When CaGeF6 in Fm-3m, No. 225 is calculated with DFT-r2SCAN, the n-type DOS effective mass is 0.68 m₀, the effective density of states for electrons at T = 300 K is 1.4e+19 cm^-3, the splitting between the lowest and second-lowest conduction bands is 2.86 eV, the effective mass of a hole (m*h) is 5.9 m₀, the effective hole mass for density of states calculations is 22 m₀ and the 300 K effective density of valence-band states NV is 2.6e+21 cm^-3.
When RhSe6Cl3 in R-3c, No. 167 is calculated with r2SCAN+rVV10 shifted to the HSE06 gap, the calculated energy difference ΔE (absorption onset minus band gap) is 0.14 eV, the optical absorption edge at 10 μm⁻¹ (direct transitions only) is 2.85 eV, the α_dir(589 nm) is 0.00 per μm and the theoretical maximum power conversion efficiency of a 0.5 μm thick solar cell from direct absorption is 7.4 %.
When CeInCl4 in C2/c, No. 15 is calculated with r2SCAN+U shifted to the HSE06 gap, the n(589 nm) nearly ⊥ ab is 1.77, the refractive index along the b axis at 589 nm is 1.78 and the index of refraction at 589 nm along a principal axis tilted 4° from a is 1.81.
We ran DFT-r2SCAN on Fe6AlGe in P-6m2 and found that its magnetic moment is 1.9 μ_B/atom.
We ran r2SCAN+U on NiSe2O5 in C2/c, No. 15 and found that its c-axis hole effective mass is 1.8 m₀, its hole effective mass perpendicular to the bc plane is 3.8 m₀ and its hole effective mass along the b axis is 4.0 m₀.
We ran DFT-r2SCAN on SrLaRhO4 in I4mm and found that its D(EF) is 0.044 per eV per atom.
When BaZnMo2O8 in P-3m1, No. 164 is calculated with DFT-r2SCAN, the volume is 17 Å3/atom.
We ran r2SCAN+rVV10 on Sr2LaGaO in P4/mmm, No. 123 and found that its Ga 4p electron count per atom (filled states) is 3.1, its DOS-weighted average of E − EF over occupied Ga 4p states is -0.89 eV, its O 2p electron count per atom (filled states) is 5.1 and its DOS-weighted average of E − EF over occupied O 2p states is -5.06 eV.